Calculations on CH2CHCH2 on CoSi(100) with mixed Co/Si termination (1.17 nm² cell) with rev-vdW-DF2 yield a work function at a coverage of 3.4 per nm² of 4.07 eV, an average Bader charge per adsorbate at a coverage of 3.4 nm⁻² of -0.75 e, a work function at a coverage of 4.3 per nm² of 4.04 eV, an average Bader charge per adsorbate at a coverage of 4.3 nm⁻² of -0.75 e, a work function at a coverage of 5.1 per nm² of 4.08 eV and an average Bader charge per adsorbate at a coverage of 5.1 nm⁻² of -0.76 e.

With rev-vdW-DF2, we obtain for N(CH3)2 on TiN(100) with mixed N/Ti termination (1.07 nm² cell) (remark: the surface itself rearranges; a forced packing, past saturation) a work function at a coverage of 7.5 per nm² of 3.20 eV and an average Bader charge per adsorbate at a coverage of 7.5 nm⁻² of -0.47 e.

With rev-vdW-DF2, we obtain for an adlayer of cymene on Ru(10-11) (1.59 nm² cell, cymene: p-cymene) a work function at a coverage of 0.6 per nm² of 4.28 eV, an average Bader charge per adsorbate at a coverage of 0.6 nm⁻² of -0.34 e, a work function at a coverage of 1.3 per nm² of 3.81 eV, an average Bader charge per adsorbate at a coverage of 1.3 nm⁻² of -0.54 e, a work function at a coverage of 1.9 per nm² of 3.49 eV and an average Bader charge per adsorbate at a coverage of 1.9 nm⁻² of -0.55 e.

With r²SCAN+rVV10, we obtain for Rh(111) with an adatom (1.55 nm² cell) (remark: r2SCAN+rVV10's magnetism here may be an artefact) an electronic work function of 4.85 eV.

Calculations on an adlayer of atomic Cl on Al/Ru-terminated RuAl(110) (1.01 nm² cell) with rev-vdW-DF2 yield a work function at a coverage of 5.9 per nm² of 5.07 eV, an average Bader charge per adsorbate at a coverage of 5.9 nm⁻² of -0.61 e, a work function at a coverage of 7.9 per nm² of 5.02 eV, an average Bader charge per adsorbate at a coverage of 7.9 nm⁻² of -0.61 e, a work function at a coverage of 9.9 per nm² of 5.41 eV and an average Bader charge per adsorbate at a coverage of 9.9 nm⁻² of -0.59 e.

With RPBE on rescaled r²SCAN geometries, we obtain for an isolated 0.57 nm thick (110) slab of tetragonal Al2 Cu1 (I4/mcm, #140) (5 atomic layers, both faces Al-terminated and cut 1.35 Å above the next Al layer, with 4.9 N atoms/nm² adsorbed in an ordered layer on the top face) (remark: this method missed its lab check on elements' work functions) an average work function of the top and bottom surfaces of 4.14 eV.

Calculations on an overlayer of SiF on Si-terminated CoSi2(111) (1.12 nm² cell) with rev-vdW-DF2 yield a work function at a coverage of 8.1 per nm² of 5.76 eV, an average Bader charge per adsorbate at a coverage of 8.1 nm⁻² of 0.07 e, a work function at a coverage of 9.0 per nm² of 5.96 eV, an average Bader charge per adsorbate at a coverage of 9.0 nm⁻² of 0.06 e, a work function at a coverage of 9.9 per nm² of 5.98 eV and an average Bader charge per adsorbate at a coverage of 9.9 nm⁻² of 0.07 e.

With r2SCAN meta-GGA, we obtain for an isolated 0.77 nm thick (100) slab of cubic Ir (Fm-3m, #225) (4 atomic layers, with 6.7 Cl atoms/nm² adsorbed in an ordered layer on the top face) (remark: this method missed its lab check on elements' work functions) an average work function of the top and bottom surfaces of 5.53 eV.

Calculations on an adlayer of C6H6 on Mo(110) (1.12 nm² cell) with rev-vdW-DF2 (remark: a forced packing, past saturation) yield a work function at a coverage of 3.6 per nm² of 3.41 eV and an average Bader charge per adsorbate at a coverage of 3.6 nm⁻² of -0.83 e.

With RPBE on rescaled r²SCAN geometries, we obtain for an isolated 0.64 nm thick (100) slab of tetragonal Mo2 N1 (I41/amd, #141) (3 atomic layers) (remark: this method missed its lab check on elements' work functions) an electron work function of 3.81 eV.

Calculations on an adlayer of Cp on Al-terminated γ-TiAl(110) (1.37 nm² cell) with rev-vdW-DF2 yield a work function at a coverage of 2.9 per nm² of 4.40 eV, an average Bader charge per adsorbate at a coverage of 2.9 nm⁻² of -0.74 e, a work function at a coverage of 3.7 per nm² of 4.26 eV and an average Bader charge per adsorbate at a coverage of 3.7 nm⁻² of -0.73 e.

With rev-vdW-DF2, we obtain for the tungsten (110) surface with adsorbed NH (1.14 nm² cell) a work function at a coverage of 12.3 per nm² of 2.55 eV, an average Bader charge per adsorbate at a coverage of 12.3 nm⁻² of -0.94 e, a work function at a coverage of 14.1 per nm² of 2.33 eV and an average Bader charge per adsorbate at a coverage of 14.1 nm⁻² of -0.93 e.

With rev-vdW-DF2, we obtain for a MeCp adlayer on the Pt(111) surface (1.69 nm² cell) a work function at a coverage of 0.6 per nm² of 5.12 eV, an average Bader charge per adsorbate at a coverage of 0.6 nm⁻² of 0.15 e, a work function at a coverage of 1.2 per nm² of 4.45 eV, an average Bader charge per adsorbate at a coverage of 1.2 nm⁻² of 0.13 e, a work function at a coverage of 1.8 per nm² of 4.11 eV and an average Bader charge per adsorbate at a coverage of 1.8 nm⁻² of 0.02 e.

With RPBE on rescaled r²SCAN geometries, we obtain for a free-standing 0.76 nm thick (110) film of Cu (Fm-3m) (6 atomic layers) (remark: this method missed its lab check on elements' work functions) an electron work function of 4.24 eV.

Calculations on F-covered NiAl(110) at a coverage of 13.0 F atoms/nm², starting from the clean surface (0.92 nm² cell) with rev-vdW-DF2//r²SCAN+rVV10 (remark: a rebuilt layer, which a real surface needn't reach; r2SCAN+rVV10 missed its lab check on level shifts) yield an electronic work function of 4.61 eV and a work function change upon surface modification of -0.28 eV.

With rev-vdW-DF2, we obtain for an overlayer of C6H6 on Si-terminated TiSi(210) (b < c < a setting) (1.95 nm² cell) a work function at a coverage of 4.1 per nm² of 3.52 eV and an average Bader charge per adsorbate at a coverage of 4.1 nm⁻² of -0.06 e.

With rev-vdW-DF2, we obtain for Mo/t-MoSi2(112) adlayer system with atomic Mo on the Si termination (1.24 nm² cell) (remark: at best metastable in rev-vdW-DF2; lies above a mixture of thinner and denser layers in rev-vdW-DF2; may be far too high, as forms that rebuild the surface were set aside) a work function at a coverage of 11.3 per nm² of 4.07 eV and an average Bader charge per adsorbate at a coverage of 11.3 nm⁻² of 0.07 e.

Calculations on a suspended 0.86 nm diameter [010]-oriented nanowire of orthorhombic Pt1 Si1 (Pnma, #62) (14 atoms per repeat, as Pt7Si7) with r2SCAN meta-GGA (remark: this method missed its lab check on elements' work functions; partly reconstructed from the ideal cut) yield an electron work function of 4.80 eV.

Calculations on an isolated 1.82 nm thick (100) slab of cubic Ta (Im-3m, #229) (11 atomic layers) with PBEsol on rescaled r²SCAN geometries (remark: this method missed its lab check on elements' work functions) yield an electron work function of 3.90 eV.

With RPBE on rescaled r²SCAN geometries, we obtain for an isolated 0.64 nm thick (001) slab of orthorhombic Si2 Ti1 (Fddd, #70) (with a the shortest axis and c the longest, 3 atomic layers, with 5.1 O atoms/nm² adsorbed in an ordered layer on the top face) (remark: this method missed its lab check on elements' work functions) an average work function of the top and bottom surfaces of 4.21 eV.

With r²SCAN+rVV10, we obtain for N-covered Al(111) at a coverage of 1.2 N atoms/nm², starting from the clean surface (0.83 nm² cell) (remark: a rebuilt layer, which a real surface needn't reach; this method missed its lab check on level shifts) an electronic work function of 4.05 eV and a work function change upon surface modification of -0.13 eV.

With rev-vdW-DF2, we obtain for an overlayer of NO on Si-terminated NbSi2(10-12) (1.53 nm² cell) (remark: the surface itself rearranges; at best metastable in rev-vdW-DF2; lies above a mixture of thinner and denser layers in rev-vdW-DF2) a work function at a coverage of 9.1 per nm² of 5.94 eV and an average Bader charge per adsorbate at a coverage of 9.1 nm⁻² of -1.63 e.

With rev-vdW-DF2, we obtain for the (110) facet of CsCl-type RuSi, Ru/Si-terminated, with adsorbed OH (0.97 nm² cell) a work function at a coverage of 8.2 per nm² of 4.76 eV, an average Bader charge per adsorbate at a coverage of 8.2 nm⁻² of -0.78 e, a work function at a coverage of 10.3 per nm² of 5.05 eV and an average Bader charge per adsorbate at a coverage of 10.3 nm⁻² of -0.74 e.

With r²SCAN+rVV10, we obtain for initially bare Pd(110), after adsorbing 1.2 Cl per nm² (0.86 nm² cell) (remark: its electronic state is in doubt; r2SCAN+rVV10's magnetism here may be an artefact; this method missed its lab check on level shifts) an electronic work function of 5.14 eV and a work function change upon surface modification of 0.39 eV.

Calculations on one Li atom on free-standing monolayer 1T-TiS2 with one S vacancy in the upper face (where it lands from above, in a periodic sheet of 47 atoms) with r²SCAN+rVV10 yield a work function Φ from the vacuum level on the atom's side of 5.08 eV.

Calculations on the (010) face of orthorhombic NiSi (Pnma, b shortest), initially bare, with fluorine adsorbed at an areal density of 3.5 atoms nm⁻² (1.13 nm² cell) with RPBE//r²SCAN+rVV10 (remark: the starting surface has a lower form) yield an electronic work function of 5.29 eV and a work function change upon surface modification of 0.75 eV.

With r²SCAN+rVV10, we obtain for pseudomorphic Co on Pd(110) (2 monolayers) (remark: the slab's magnetism may be an artefact) a work function, φ of 4.33 eV, a shortest bond from the contact layer to a substrate Pd atom of 2.59 angstrom, a q_Bader per atom (first layer) of 0.20 e, an abs(ms) per atom in the topmost layer, Hirshfeld partitioning of 2.09 μB and a d-band centre of the outermost atomic layer, referenced to the Fermi energy of -1.67 eV.

With rev-vdW-DF2, we obtain for Cl adatom overlayer on Al/Ir-terminated IrAl(110) (1.02 nm² cell) a work function at a coverage of 1.0 per nm² of 5.21 eV, an average Bader charge per adsorbate at a coverage of 1.0 nm⁻² of -0.66 e, a work function at a coverage of 2.9 per nm² of 5.28 eV, an average Bader charge per adsorbate at a coverage of 2.9 nm⁻² of -0.65 e, a work function at a coverage of 4.9 per nm² of 5.44 eV and an average Bader charge per adsorbate at a coverage of 4.9 nm⁻² of -0.63 e.

With r²SCAN+rVV10, we obtain for coherently strained Rh on Zn(0001) (3 monolayers) a work function, φ of 5.27 eV, a shortest bond from the contact layer to a substrate Zn atom of 2.62 angstrom, a q_Bader per atom (first layer) of -0.16 e, an abs(ms) per atom in the topmost layer, Hirshfeld partitioning of 0.29 μB and a d-band centre of the outermost atomic layer, referenced to the Fermi energy of -2.08 eV.

With rev-vdW-DF2, we obtain for NO on CoAl(110) with mixed Al/Co termination (0.91 nm² cell) a work function at a coverage of 1.1 per nm² of 5.26 eV, an average Bader charge per adsorbate at a coverage of 1.1 nm⁻² of -0.70 e, a work function at a coverage of 4.4 per nm² of 5.74 eV, an average Bader charge per adsorbate at a coverage of 4.4 nm⁻² of -0.65 e, a work function at a coverage of 6.6 per nm² of 5.34 eV and an average Bader charge per adsorbate at a coverage of 6.6 nm⁻² of -0.88 e.

With rev-vdW-DF2, we obtain for an adlayer of Cp on Si-terminated ZrSi2(021) (axes c < a < b) (1.53 nm² cell) a work function at a coverage of 2.6 per nm² of 4.16 eV, an average Bader charge per adsorbate at a coverage of 2.6 nm⁻² of -0.61 e, a work function at a coverage of 3.3 per nm² of 4.24 eV, an average Bader charge per adsorbate at a coverage of 3.3 nm⁻² of -0.76 e, a work function at a coverage of 3.9 per nm² of 4.11 eV and an average Bader charge per adsorbate at a coverage of 3.9 nm⁻² of -0.61 e.

With PBEsol on rescaled r²SCAN geometries, we obtain for an isolated 1.04 nm thick (100) slab of cubic Al1 Rh1 (Pm-3m, #221) (7 atomic layers, both faces Al-terminated) (remark: this method missed its lab check on elements' work functions; the relaxation wasn't fully converged) an electron work function of 4.06 eV.